Simulation summary

Within RPBE//rev-vdW-DF2, the reaction cyclo[C(C(C)(CH2))CCC(CH3)(O)CHCH]* + O* → cyclo[C(C(C)(CH))CCC(CH3)(O)CHCH]* + OH* on Ru(10-11) is found to have an activation barrier from the separately adsorbed reactants of 1.89 eV.
Within r2SCAN+rVV10, the band of the umbrella of CH3 bonded to Si (3 modes per cell) at the reacting site after the step N-H* + SiMe3Cl → N-SiMe3* + HCl on (0001)-oriented β-Si<sub>3</sub>N<sub>4</sub> with 6.0 NH<sub>2</sub> and 6.0 NH surface species per nm² (simulation cell of 1.5 nm²) (remark: not checked against measurements; the product may have lower forms) is found to have an infrared intensity (per cell, field normal to the surface) of 21 km/mol.
Within r²SCAN, an In atom (bonded to 6 O; 3.72 Å from the defect) at an O vacancy holding two H (charge 0; as two H on metals; the missing O was bonded to 2 In and 1 Ga; nearest metals Ga at 1.9 Å, In at 2.0 Å, In at 2.5 Å, Zn at 3.1 Å and Ga at 3.4 Å) in a-InGaZnO<sub>4</sub> (cooling rate 3 K/ps) (remark: not checked against measurements; a learned potential made the glass; with the core hole its sign may differ) is found to have an initial-state In 1s binding-energy shift (relative to its element's mean in the defect-free film) of 0.10 eV and an initial-state In 1s binding-energy shift (relative to the same atom without the defect) of 0.09 eV.
the Ir adatom on O-precovered Ir(111) (5.8 O/nm²) (A = 1.03 nm²) was studied in r2SCAN+rVV10//rev-vdW-DF2 (remark: the same calculation in rev-vdW-DF2 missed its lab check on clean surfaces), where its formation energy (against Ir(s)) equals 1.74 eV and its change in adsorption energy from the clean surface (positive if weaker) equals -0.19 eV.